Computed values

With HSE06+D3(BJ), we obtain for the neutral point defect Va(Nb) (site 2 of 2) in Nb₂WVS₈ (space group Pmm2) (24-atom supercell, referenced to the pure elements) (remark: doubtful: it includes the strain energy of another functional's geometry) a formation energy E_f of 5.17 eV.
With rev-vdW-DF2, we obtain for Y₂AlFeI₂ (space group Cm) an electronic density of states near the Fermi level (within about 0.4 eV) of 0.734 states/eV per atom, a spin polarisation in the vicinity of the Fermi level of -16.04 %, a max. atomic spin moment m_s of 0.616 μB and an YAlI–YFeI mixing energy (P3̄m1 endmembers as reference) of 69.27 meV atom⁻¹.
Calculations on the (101̄1) face of Co₃Al₄ (space group R3̄m) (film 3.4 angstroms in thickness) with PET-OMat-S (machine-learned potential) yield a surface energy γ of 2.00 J m⁻².
With optB86b-vdW, we obtain for the neutral point defect v(As) in AsP₃ (space group R3m) (supercell size: 64 atoms, chemical potential limit: As-rich) (remark: doubtful: it includes the strain energy of another functional's geometry) a formation energy E_f of 1.89 eV.
With DFT-LDA, we obtain for the (110) face of BaZnIn₄ (space group Cmcm) (film 13.5 angstroms in thickness) a vacuum work function of 2.96 eV.
With r2SCAN meta-GGA, we obtain for La₂Co₂Ge₂N (space group C2/m) an electronic density of states near the Fermi level (within about 0.2 eV) of 0.796 states/eV per atom.
Calculations on the (101) surface of W5Mo (space group P4/mmm) (12.0 Å film) with r2SCAN+SOC yield a surface energy γ of 3.99 J m⁻².
Calculations on Bi₂Sb₄Se₄Te₅ (space group Cm) with r2SCAN+D3(BJ) yield an average volume per atom of 31.0 Å3/atom.
Calculations on the point defect Ge(Ga) (next to 4 As) in ordered In₀.₆Ga₀.₄P₀.₄As₀.₆ (space group Imm2) (site fraction 1/6) with HSE06 hybrid DFT yield a computed largest spacing between adjacent energy levels near the Fermi level of 0.645 eV and a computed energy of the lowest unoccupied state relative to the highest occupied state of 0.000 eV.
With r2SCAN meta-GGA, we obtain for the (010) face of Mn₆Co₅Ge (space group Cmmm) (film 18.1 angstroms in thickness) a surface energy γ of 2.48 J m⁻².
Calculations on the (010) face of CuHgO₂ (space group C2/m) (film 4.5 angstroms in thickness) with r2SCAN meta-GGA yield an electron affinity of 4.89 eV.
With rVV10, we obtain for a sheet of copper(III) fluoride (space group C2/m) (2 monolayers) a cleavage energy of 0.24 J m⁻².
With DFT (PBEsol), we obtain for ordered ZrGe₀.₅Si₀.₅O₄ (space group P2/m) an average volume per atom of 10.7 Å3/atom.
With mBJ, we obtain for Ca6CoNiMn2O12 (space group R32) (remark: not the ground state) a max. atomic spin moment m_s of 2.741 μB.
Calculations on the point defect Pb(In) (4-fold site) in SrPt₂In₂ (space group P1̄) (site fraction 1/12) with SG4 (remark: doubtful: it includes the strain energy of another functional's geometry) yield a substitution energy of 0.46 eV.
With HISS, we obtain for the (001) face of ordered Sn₀.₅Ge₀.₅ (space group P2₁) (15.1 Å thick hydrogen-passivated film) an electron affinity of 4.05 eV.
Calculations on the point defect Ti(Zr) in ZrPtPd₂ (space group P4/mmm) (site fraction 1/8) with r2SCAN+SOC (remark: doubtful: the average over energy may be far from the value at the Fermi level itself, and can even change the other way) yield an electronic density of states near the Fermi level (within about 0.4 eV) of 0.454 states/eV per atom.
Calculations on the (100) surface of MnAuAg (space group I4mm) (6.6 Å film) with HSEsol (remark: doubtful) yield a vacuum work function of 4.09 eV.
With SCAN, we obtain for the neutral point defect v(Pt) (site 1 of 2) in ordered Hf₀.₅Ti₀.₅PtSe₄ (space group P2/m) (24-atom simulation cell) an electronic density of states near the Fermi level (within about 0.4 eV) of 0.308 states/eV per atom.
Calculations on the (11-20) surface of CsYCdBr6 (space group P312) (3.6 Å film) with HSE06 hybrid DFT yield a surface energy γ of 0.12 J m⁻².
With HSE06 hybrid DFT, we obtain for the (010) face of Bi₃AsSe₂ (space group C2/c) (film 13.8 angstroms in thickness) a vacuum work function of 3.41 eV.
Calculations on the (110) face of IrCuO₄ (space group I4₁md) (film 6.6 angstroms in thickness) with DFT-LDA (remark: doubtful: it includes the strain energy of another functional's geometry) yield a surface energy γ of 1.89 J m⁻².
Calculations on ordered SrAs₂.₅P₀.₅ (space group Cm) with r2SCAN meta-GGA yield an electronic density of states near the Fermi level (within about 0.4 eV) of 0.075 states/eV per atom and a SrP₃–SrAs₃ mixing energy (C2/m endmembers as reference) of 8.821 meV atom⁻¹.
Calculations on Ge substituting for Al (next to 4 Pt) in Pt2CuAl3 (space group P-4m2) (1 in 12) with optPBE-vdW (remark: doubtful: it includes the strain energy of another functional's geometry) yield a substitution energy of 0.97 eV.
Calculations on the neutral point defect v(Zr) (site 1 of 3) in ordered Zr₀.₈₇₅Ti₀.₁₂₅N (space group P4/mmm) (32-atom supercell, referenced to the pure elements) with DFT (PBEsol) (remark: doubtful) yield a formation energy E_f of 3.84 eV.
With DD-r2SCANH, we obtain for CsGdS₂ (space group P6₃/mmc) a computed largest spacing between adjacent energy levels near the Fermi level of 3.339 eV, a computed energy of the lowest unoccupied state relative to the highest occupied state of 3.339 eV and a max. atomic spin moment m_s of 7.029 μB.
With LAK, we obtain for the neutral point defect v(O) (site 9 of 12) in molybdenum trioxide (space group P1) (supercell size: 32 atoms, chemical potential limit: Mo-rich) (remark: doubtful: it includes the strain energy of another functional's geometry) a formation energy E_f of 0.93 eV.
With PET-OMat-S (machine-learned potential), we obtain for TaV₃Fe₄P₄ (space group Pm) a bulk modulus B_0 of 234 GPa.
With DFT (PBEsol), we obtain for Al substituting for Zn in Mg2ZnO3 (space group P42/mmc) (1 in 8) a computed largest spacing between adjacent energy levels near the Fermi level of 1.945 eV and a computed energy of the lowest unoccupied state relative to the highest occupied state of 0.000 eV.
Calculations on Hf₂CoAu (space group P2₁/m) with r2SCAN meta-GGA yield a length of lattice vector a of 5.516 angstrom, a cell length b of 4.181 angstrom, a lattice parameter c of 6.704 angstrom, a D_calc of 14.40 g/cc, a mean nearest-neighbour distance of 2.642 angstrom and an average distance between Hf and its 6 nearest neighbours of 2.742 angstrom.
Calculations on the neutral point defect Krᵢ in Mg₃Si₂ (space group P4/mbm) (supercell size: 40 atoms, chemical potential limit: Si-rich) with DFT (PBEsol) (remark: doubtful) yield a formation energy E_f of 3.99 eV.
With r2SCAN meta-GGA, we obtain for the (112̄0) face of YScSe₂ (space group R3m) (film 3.8 angstroms in thickness) a mean nearest-neighbour distance of 2.633 angstrom, a z_max − z_min of the slab's atomic positions of 2.458 angstrom and a separation of the closest pair of atoms of 2.586 angstrom.